First-principles data

Compound	System	Functional	Remark	Optical (vertical) transition level ε_opt(+1→+2) with respect to the valence band maximum of amorphous Y2O3 [eV]	1D configuration coordinate offset ΔQ, charge states +2/+1 [amu^½ Å]
an O vacancy near the interface of amorphous Y2O3 on amorphous SiO2	2.7 Å into the amorphous Y2O3 from interface 1, at a site bonded to 4 Y	HSE06	one site in one model; a metastable level; the glass itself may hold the carrier; the defect moves or rebonds away from this site; a nearby site is lower; a lower state of another sort isn't counted; a lower structure may be missing; this method missed its lab check; includes rebonding	1.79	17.5